We ran PBEsol on Cl at the Ir Σ3 (111)[1-10] symmetric tilt GB (fcc) (one solute atom per 0.77 nm²) (remark: the same calculation in r2SCAN missed its lab check) and found that its segregation energy at the most stable site, relative to a substitutional site in bulk Ir (negative = favorable segregation) is -0.17 eV.